crystal & space group & functional & theoretical band gap [eV] & measured \\
\hline
La$_{2}$MgGeO$_{6}$ & P2$_{1}$/c & HSE06 & 5.92 & - \\
anti-CdCl2-type diyttrium carbide & - & r2SCAN+D4 & 0.00 & band gap = 0 eV (metallic, no gap) \\